SCAN run on Ni2AuSn4 (space group R-3m), neutral Ni interstitial, 28-atom cell, from the pure elements (remark: doubtful: it includes the strain energy of another functional's geometry) finished: formation enthalpy = 0.2 eV
HSE06 run on Pd5SnSe2, neutral Se antisite on the Sn site (SeSn) in a sheet, 32-atom simulation cell, with respect to the elemental phases (remark: doubtful: it includes the strain energy of another functional's geometry) finished: formation enthalpy = 2.6 eV
r2SCAN+SOC run on NbZn2Ga (space group P4/mmm, no. 123), neutral Nb-site vacancy (VNb), 32-atom simulation cell, with respect to the elemental phases finished: formation enthalpy = 1.6 eV
HSE06 run on YAgPd6O8 (space group Pm-3, no. 200), neutral native O interstitial (O_i), 32-atom simulation cell, with respect to the elemental phases (remark: doubtful: it includes the strain energy of another functional's geometry) finished: formation enthalpy = 4.3 eV
HSE06+D3(BJ) run on Pt3GaO8 (space group R-3m, no. 166), neutral Ga antisite on the Pt site (GaPt), 24-atom simulation cell, with respect to the elemental phases (remark: doubtful: it includes the strain energy of another functional's geometry) finished: formation enthalpy = -2.1 eV
r2SCAN run on Pd5CuSe8 (space group I-4m2), neutral Cu-on-Pd antisite (6-fold site), 28-atom cell, from the pure elements finished: formation enthalpy = 0.7 eV
LDA run on Sr2PtH4 (space group I4/mmm), neutral Pt vacancy, 35-atom cell, from the pure elements (remark: doubtful: it includes the strain energy of another functional's geometry) finished: formation enthalpy = 2.0 eV
PBEsol run on La2Ir4CuAs3 (space group P-4m2), neutral La vacancy, 30-atom cell, from the pure elements finished: formation enthalpy = 4.8 eV
SevenNet-l3i5 (machine-learned potential) run on Ca2LaTaO6 (space group R-3, no. 148), neutral La antisite on the Ca site (LaCa), 30-atom simulation cell, with respect to the elemental phases finished: formation enthalpy = 0.1 eV
r2SCAN run on VNi2Al3 (space group P4/mmm, no. 123), neutral Al-site vacancy (v_Al) (14-fold site), 24-atom simulation cell, with respect to the elemental phases finished: formation enthalpy = 2.9 eV
HSE06 run on BaAu2Ga2 (space group I4/mmm, no. 139), neutral Ga antisite on the Au site (GaAu), 25-atom simulation cell, with respect to the elemental phases (remark: doubtful: it includes the strain energy of another functional's geometry) finished: formation enthalpy = 0.0 eV
r2SCAN run on ScPt12Sn3 (space group P4/mmm), neutral Sn vacancy (site 2 of 2), 32-atom cell, from the pure elements finished: formation enthalpy = 2.4 eV
r2SCAN run on CrAu3 (space group I4/mmm, no. 139), neutral Au-site vacancy (VAu) (site 2 of 2), Au-rich case, periodic cell with 32 atoms (remark: doubtful) finished: formation enthalpy = 0.8 eV
PET-OMAD-S (machine-learned potential) run on Sr3Mg3Ga8 (space group C2/m, no. 12), neutral Sr-site vacancy (VSr) (site 1 of 2), 28-atom simulation cell, with respect to the elemental phases finished: formation enthalpy = 2.5 eV
r2SCAN run on AgAlSnSe4 (space group Imma, no. 74), neutral Al antisite on the Ag site (AlAg), 28-atom simulation cell, with respect to the elemental phases finished: formation enthalpy = -0.8 eV
LDA run on CoNi6Ge4 (space group P3m1), neutral Ge interstitial, 33-atom cell, from the pure elements (remark: doubtful: it includes the strain energy of another functional's geometry) finished: formation enthalpy = -0.1 eV
vdW-DF-cx run on MgHgZn3Te5 (space group Cm, no. 8), neutral Mg antisite on the Zn site (MgZn) (site 3 of 3), 30-atom simulation cell, with respect to the elemental phases (remark: doubtful: it includes the strain energy of another functional's geometry) finished: formation enthalpy = -1.1 eV
PBEsol run on K2FeCuC6N6 (space group P-1, no. 2), neutral K-site vacancy (VK), 32-atom simulation cell, with respect to the elemental phases finished: formation enthalpy = 3.9 eV
PBEsol run on Sn4Ge2STe5 (space group P3m1), neutral Sn vacancy (site 1 of 4), 36-atom cell, from the pure elements finished: formation enthalpy = 0.7 eV
rVV10 run on In7GaSe6S2 (space group P1), neutral In vacancy (site 4 of 7), 32-atom cell, from the pure elements finished: formation enthalpy = 2.2 eV
r2SCAN+rVV10 run on Nb2V3Al (space group R-3m, no. 166), neutral Al antisite on the Nb site (Al_Nb), 24-atom simulation cell, with respect to the elemental phases (remark: doubtful: it includes the strain energy of another functional's geometry) finished: formation enthalpy = 0.4 eV
PET-OMat-S (machine-learned potential) run on Ti2Pt9In (space group P4/mmm, no. 123), neutral Pt-site vacancy (VPt) (site 3 of 4), 24-atom simulation cell, with respect to the elemental phases finished: formation enthalpy = 2.1 eV
PET-OMat-S (machine-learned potential) run on Ga5AlAs2Sb4 (space group Pmm2, no. 25), neutral Ga antisite on the Sb site (GaSb) (site 4 of 4), 24-atom simulation cell, with respect to the elemental phases finished: formation enthalpy = 1.3 eV
r2SCAN run on AuCu5Ga2 (space group I4/mmm, no. 139), neutral Au antisite on the Ga site (AuGa), 32-atom simulation cell, with respect to the elemental phases (remark: doubtful) finished: formation enthalpy = 0.2 eV
PBEsol run on MgCdHgTe3 (space group P-4m2), neutral Cd vacancy, 24-atom cell, from the pure elements finished: formation enthalpy = 2.5 eV
PBEsol run on CeZn5 (space group P6/mmm, no. 191), neutral H in an interstitial position (H_i), Ce-rich case, periodic cell with 36 atoms finished: formation enthalpy = -0.2 eV
PET-OMat-S (machine-learned potential) run on Zn7S5Te2 (space group Cm, no. 8), neutral Zn-site vacancy (VZn) (site 3 of 7), 28-atom simulation cell, with respect to the elemental phases finished: formation enthalpy = 2.7 eV
HSE06 run on RbAg2FeV2O8 (space group P-3, no. 147), neutral vanadium antisite on the Ag site, 42-atom simulation cell, with respect to the elemental phases (remark: not the ground state; doubtful: it includes the strain energy of another functional's geometry) finished: formation enthalpy = -3.0 eV
PET-OMat-S (machine-learned potential) run on VPd6Sb (space group P4/mmm, no. 123), neutral Sb antisite on the vanadium site (Sb_V), 32-atom simulation cell, with respect to the elemental phases finished: formation enthalpy = -0.4 eV
HSE06 run on NbPt6Ga (space group P4/mmm, no. 123), neutral Pt antisite on the Ga site (PtGa), 32-atom simulation cell, with respect to the elemental phases (remark: doubtful: it includes the strain energy of another functional's geometry) finished: formation enthalpy = 2.2 eV
r2SCAN+D3(BJ)+SOC run on ZrTaSn2Se8 (space group P2/m, no. 10), neutral Sn-site vacancy (VSn), 36-atom simulation cell, with respect to the elemental phases (remark: doubtful: it includes the strain energy of another functional's geometry) finished: formation enthalpy = 2.9 eV
HSE06 run on CaPt2GeSi (space group P4/nmm, no. 129), neutral native Pt interstitial (Pt_i), 30-atom simulation cell, with respect to the elemental phases (remark: doubtful: it includes the strain energy of another functional's geometry) finished: formation enthalpy = 0.6 eV